{"compound": "Be2TeSe", "space_group": "I-42d", "method": "r2SCAN+rVV10", "magnetic moment [μ_B/atom]": 0.00}